Calculated properties

crystal	case	theory	remark	core-level Zr 3d5/2 binding-energy shift (relative to the substrate's own line) [eV]
hydroxylated monoclinic ZrO2(-111) surface (4.5 bridging OH/nm²)	surface Zr atom (bonded to 6 O, and to Cl of the adsorbate; 1.5 Å below the adsorbate-free surface's top heavy atom; one of 2 alike) beside intact adsorbed MoOCl4, surface coverage 0.75 nm⁻²	HSE06 ΔSCF on r²SCAN+rVV10 geometries	its lab check passed, but had no case like this; a bond of the surface opens; less sure for a transition metal in a compound	0.10